Computed values

- 3C-SiC in F-43m, Fe on Si's site, 3C polytype, charge +1, spin 1/2, about D2d symmetry, nucleus: Si with 4 C at 1.88 to 1.92 Å, 3.09 Å from the atom with the most spin, mean of 4 alike: PBEsol on HSE06 geometries (remark: the ground state is unsure; may be spin-contaminated; not a gapped ground state in this method) Voronoi atomic spin population ρ 0.009 electrons
- ferroelectric orthorhombic hafnium(IV) oxide, La_Hf–Ta_Hf pair, charge -1, spin 1/2, about C1 symmetry, nucleus: Hf with 7 O at 2.04 to 2.23 Å, 3.5 Å from the atom with the most spin: HSE06 (remark: the electron may be partly the host's own) Voronoi atomic spin population ρ 0.004 electrons, d-orbital spin population in the atom's PAW sphere 0.003 electrons
- sinoite (disilicon dinitride oxide), Al_Si–B_Si pair, charge +1, spin 3/2, about C1 symmetry, nucleus: B with 1 O at 1.43 Å and 3 N at 1.54 to 1.66 Å, part of the defect, 1.59 Å from the atom with the most spin: HSE06 Voronoi atomic spin population ρ -0.023 electrons, integrated s spin density inside the atomic PAW sphere -0.008 electrons, atomic p spin population ρp (PAW sphere) -0.026 electrons
- w-aluminium nitride, point defect Os_Al, charge +2, spin 1/2, about Cs symmetry, nucleus: Os with 4 N at 1.87 to 2.01 Å, part of the defect and with the most spin: DD-PBE0 on HSE06 geometries Voronoi atomic spin population ρ 0.657 electrons
- ordered Hf0.5Zr0.5O2 in Pc, No. 7, Sc_Hf–Sc_Hf pair, polar orthorhombic phase, Hf and Zr in alternate (001) planes, charge -1, spin 1/2, about C1 symmetry, nucleus: Sc with 7 O at 2.06 to 2.30 Å, part of the defect, 2.25 Å from the atom with the most spin: r2SCAN on HSE06 geometries (remark: this charge is never the stable one) Voronoi atomic spin population ρ -0.011 electrons
- beta-gallium sesquioxide, S_O–S_O pair, charge +1, spin 1/2, on the O site with 3 Ga at a mean 1.91 Å and the O site with 3 Ga at a mean 1.91 Å, about Ci symmetry, nucleus: Ga with 4 O at 1.83 to 1.86 Å, 4.77 Å from the atom with the most spin, mean of 2 alike: PBEsol on HSE06 geometries (remark: this charge is never the stable one) Voronoi atomic spin population ρ 0.003 electrons
- hexagonal lanthanum sesquioxide, point defect Zn_La, charge +1, spin 1, about Cs symmetry, nucleus: La with 7 O at 2.34 to 2.80 Å, 2.76 Å from the atom with the most spin, mean of 2 alike: PBEsol on HSE06 geometries (remark: a lower, rearranged state exists) Voronoi atomic spin population ρ -0.005 electrons
- diamond (carbon), point defect Ni_C, charge 0, spin 1, about C3v symmetry, nucleus: Ni with 4 C at 1.76 to 1.77 Å, part of the defect and with the most spin: r2SCAN on HSE06 geometries Voronoi atomic spin population ρ 0.779 electrons
- elemental silicon-I, point defect Ti_i, charge 0, spin 1, about C3v symmetry, nucleus: Ti with 10 Si at 2.43 to 2.78 Å, part of the defect and with the most spin: DD-PBE0 on HSE06 geometries (remark: the ground state is unsure) Voronoi atomic spin population ρ 0.991 electrons
- zircon-type hafnium(IV) silicate, Si_Hf–Si_Hf pair, charge +2, spin 1, about C1 symmetry, nucleus: Si with 4 O at 1.60 to 1.68 Å, part of the defect, 3.99 Å from the atom with the most spin: r2SCAN on HSE06 geometries Voronoi atomic spin population ρ 0.000 electrons
- β-Si3N4 in P63/m, Hf on Si's site next to interstitial O, charge -1, spin 1/2, about C1 symmetry, nucleus: Hf with 4 N at 1.99 to 2.08 Å and 1 O at 2.04 Å, part of the defect, 2.04 Å from the atom with the most spin: DD-PBE0 on HSE06 geometries (remark: this charge is never the stable one) Voronoi atomic spin population ρ -0.013 electrons
- diamond-cubic germanium in Fd-3m, No. 227, V_Ge–H_i pair, at the measured lattice, charge 0, spin 1/2, about Cs symmetry, nucleus: Ge with 3 Ge at 2.46 to 2.55 Å and 1 H at 2.72 Å, 3.57 Å from the atom with the most spin, mean of 2 alike: DD-PBE0 on HSE06 geometries (remark: probably depends on the cell's size; sensitive to the k-mesh) Voronoi atomic spin population ρ 0.041 electrons
- alpha-aluminum(III) oxide, point defect Os_Al, charge +3, spin 1, about C1 symmetry, nucleus: Os with 6 O at 1.83 to 1.96 Å, part of the defect and with the most spin: HSE06 Voronoi atomic spin population ρ 1.310 electrons, integrated s spin density inside the atomic PAW sphere 0.070 electrons, atomic p spin population ρp (PAW sphere) 0.011 electrons, d-orbital spin population in the atom's PAW sphere 1.344 electrons, f-electron spin density integrated over the atomic PAW sphere -0.017 electrons
- bixbyite yttrium sesquioxide, F_O–N_O pair, charge -1, spin 1/2, about C1 symmetry, nucleus: Y with 5 O at 2.23 to 2.36 Å and 1 F at 2.32 Å, with the most spin: r2SCAN on HSE06 geometries (remark: this charge is never the stable one) Voronoi atomic spin population ρ 0.142 electrons
- zinc-blende gallium monophosphide, point defect Ge_P, charge 0, spin 1/2, about C1 symmetry, nucleus: Ge with 4 Ga at 2.38 to 2.52 Å, part of the defect and with the most spin: HSE06 (remark: sensitive to the k-mesh) Voronoi atomic spin population ρ 0.263 electrons, integrated s spin density inside the atomic PAW sphere 0.002 electrons, atomic p spin population ρp (PAW sphere) 0.154 electrons, d-orbital spin population in the atom's PAW sphere 0.004 electrons